Calculated properties

crystal  space group  case  functional  thermoelectric power (TEP) at 600 K with doping of 1e+18 per cubic centimetre [μV/K]  thermoelectric power (TEP) at 600 K with doping of 1e+19 per cubic centimetre [μV/K]  thermoelectric power (TEP) at 600 K with doping of 1e+20 per cubic centimetre [μV/K]  thermoelectric power (TEP) at 600 K with doping of 1e+21 per cubic centimetre [μV/K]
yttrium bismuth oxide Y₃BiO₆  R-3  holes  r2SCAN+SOC  732  534  335  128